Computed values

Ti₂Pb in Cmcm, no. 63; PBEsol; lowest zone-center optical phonon frequency (negative if imaginary) 64.72 1/cm
ordered AlTe₀.₂₅Se₀.₂₅S₀.₅ in R3m, no. 160, 1 GPa; rVV10; lowest zone-center optical phonon frequency (negative if imaginary) 26.24 1/cm
Na2AgCl3 in Immm, +1% biaxial strain in the (001) plane; PET-OMat-S+D3(BJ) (machine-learned potential); lowest zone-center optical phonon frequency (negative if imaginary) 53.17 1/cm
HfAuCu₄ in F4̄3m, no. 216, biaxially strained by +2% in the (001) plane, cell otherwise fixed; HSE06; lowest zone-center optical phonon frequency (negative if imaginary) 83.08 1/cm
In2TlAl2Sb5 in Imm2; PBEsol; lowest zone-center optical phonon frequency (negative if imaginary) 24.01 1/cm
Bi4Sb2S3 in P-3m1; r²SCAN+D3(BJ); lowest zone-center optical phonon frequency (negative if imaginary) -51.18 1/cm
WMnFeAl in F-43m, +2% biaxial strain in the (001) plane; PBEsol; lowest zone-center optical phonon frequency (negative if imaginary) 169.5 1/cm
Hg₂Zn₄S₅Se in R3m, no. 160; r2SCAN; lowest zone-center optical phonon frequency (negative if imaginary) 20.69 1/cm
Sb₄GaP₄As in Imm2, no. 44; PET-OMat-S (machine-learned potential); lowest zone-center optical phonon frequency (negative if imaginary) -52.47 1/cm
BaPt₄Al in F4̄3m, no. 216; HSE06; lowest zone-center optical phonon frequency (negative if imaginary) -72.38 1/cm
ordered Cd₀.₇₅Hg₀.₂₅Te in Pmm2, no. 25; Stillinger-Weber (force field); lowest zone-center optical phonon frequency (negative if imaginary) 46.15 1/cm
LiYC in F4̄3m, no. 216; PBEsol; lowest zone-center optical phonon frequency (negative if imaginary) 408.8 1/cm; average lattice thermal conductivity at 300 K 39.49 W/m·K; average lattice thermal conductivity of the isotopically pure crystal at 300 K 40.03 W/m·K; birefringence Δn (ne − no) 0.000
MoRuIrO₆ in P3m1, no. 156, +1% equibiaxial strain in (0001); r2SCAN; lowest zone-center optical phonon frequency (negative if imaginary) 148.1 1/cm
CsRbLi2Te2 in P4mm; PBEsol; lowest zone-center optical phonon frequency (negative if imaginary) 52.94 1/cm; mean electronic dielectric constant ε∞ 4.734; orientationally averaged refractive index in the long-wavelength limit 2.176; birefringence Δn (ne − no) -0.103
ordered Cs₀.₂K₀.₈Cl in Immm, no. 71; r²SCAN+D4; lowest zone-center optical phonon frequency (negative if imaginary) 37.14 1/cm; mean electronic dielectric constant ε∞ 2.282; orientationally averaged refractive index in the long-wavelength limit 1.511
Nb5Ir in Cmmm; r2SCAN; lowest zone-center optical phonon frequency (negative if imaginary) 103.8 1/cm
Pb₂Sn₂HgS₅ in Cm, no. 8, +0.75% equibiaxial strain in (010); PBEsol; lowest zone-center optical phonon frequency (negative if imaginary) 24.46 1/cm
ZrNbSn in I4/mmm, no. 139, +3% equibiaxial strain in (110); MACE-MPA-0 (machine-learned potential); lowest zone-center optical phonon frequency (negative if imaginary) 73.23 1/cm
ordered Cd₀.₇₅Hg₀.₂₅S₀.₇₅Se₀.₂₅ in R3m, no. 160; Stillinger-Weber (force field); lowest zone-center optical phonon frequency (negative if imaginary) 95.24 1/cm
dolomite-type SrMgC₂O₆, +2% equibiaxial strain in (0001); r²SCAN+D3(BJ); lowest zone-center optical phonon frequency (negative if imaginary) 83.74 1/cm; mean electronic dielectric constant ε∞ 2.622; orientationally averaged refractive index in the long-wavelength limit 1.619; birefringence Δn (ne − no) -0.177
CdPd₅As in P4/mmm, no. 123; MACE-MPA-0 (machine-learned potential); lowest zone-center optical phonon frequency (negative if imaginary) 81.54 1/cm
CaBiO₂Cl in Cmcm, no. 63; PBEsol; lowest zone-center optical phonon frequency (negative if imaginary) 60.18 1/cm; mean electronic dielectric constant ε∞ 4.463; orientationally averaged refractive index in the long-wavelength limit 2.113
AgGaSTe in Cc, no. 9; MACE-MPA-0+D3(BJ) (machine-learned potential); lowest zone-center optical phonon frequency (negative if imaginary) 32.00 1/cm
Si₃Ge₂Sn in I4̄m2, no. 119; r2SCAN; lowest zone-center optical phonon frequency (negative if imaginary) 70.67 1/cm; average lattice thermal conductivity at 300 K 29.92 W/m·K; lattice contribution to the thermal conductivity normal to the c axis at 300 K 34.99 W/m·K; average lattice thermal conductivity of the isotopically pure crystal at 300 K 33.39 W/m·K